Computed values

Q: What does r²SCAN, without spin-orbit coupling, over all directions give for MgAl2GeN4 in Pmn21?
A: The me* is 0.30 m_0.

Task: estimate the DFT-r2SCAN result for ThRu₂P₂ in Pnma, No. 62.
Answer: G 117 GPa and Young's modulus (Y) 293 GPa

Task: estimate the DFT-r2SCAN result for MnPd₇Ge₂ in I4/mmm, No. 139.
Answer: crystal density 9.94 g/cc, energy relative to competing phases 15 meV per atom, cohesive energy per atom 4.43 eV atom⁻¹ and density of states at the Fermi level 0.33 per eV per atom

Task: estimate the DFT-r2SCAN result for CaO (gap: G0W0, wavelength: 589, thickness: 500).
Answer: computed Kane energy at the minimum direct band gap 3.07 eV

Task: estimate the DFT-r2SCAN result for LiMn₆O₁₂ in P1, No. 1.
Answer: volume per atom 10.8 A^3/atom

Task: estimate the HSE06+D3 result for gamma-Sb₂O₃.
Answer: computed bandgap 3.20 eV
As measured, Sb2O3 (phase not stated) has a band gap of 4.2 eV.

Q: What does DFT-HSE06 give for BaW₂O₆ in C2/m, No. 12?
A: The static dielectric constant κ is 13.3.

Task: estimate the DFT-r2SCAN result for Ti₃W₁₃ in R3̄m, No. 166.
Answer: crystal density 16.65 g/cc, energy relative to competing phases 6 meV per atom, cohesive energy per atom 7.43 eV atom⁻¹ and density of states at the Fermi level 0.47 per eV per atom

Task: estimate the isotropic Eliashberg theory in r²SCAN result for Sc₃SbTe₂ in C2/c, No. 15.
Answer: Tc (isotropic Migdal–Eliashberg) 0.0 K

Task: estimate the r²SCAN+U, with HSE06's ε∞ result for Sc₄V₂O₉ in P3̄c1, No. 165.
Answer: highest optical phonon frequency for q → 0 including the nonanalytic term 746 cm^-1 and greatest of the three principal refractive indices 2.13

Task: estimate the r²SCAN+rVV10 result for Sr₈P₅I in I4̄, No. 82.
Answer: net spin moment 0.00 μB/atom

Task: estimate the HSE06+D3 result for tetragonal BiOCl.
Answer: computed minimum direct band gap 4.19 eV, crystal density 8.02 g/cc and energy relative to competing phases -119 meV per atom
When it is measured, the smallest direct gap is 3.5 eV (298 K, optical absorption) and the density is 7.72 g/cm³ (tetragonal, 298 K).